formula	space group	case	method	remark	result
ScAgSeTe	R-3m	0.5 GPa	r²SCAN	-	volume 24.7 Å^3/atom
SrPtZnAl2	I4mm	-	PET-OMat-S (machine-learned potential)	-	E_form -0.64 eV atom⁻¹
Lu4S4TeSe	C2/m	-	DFT-LDA	doubtful: it includes the strain energy of another functional's geometry	mixing energy relative to Lu2S2Se and Lu2S2Te in the Immm structure 12.41 meV per atom
Hf2TiSiO8	I-4m2	-	DSH	-	theoretical band gap 6.83 eV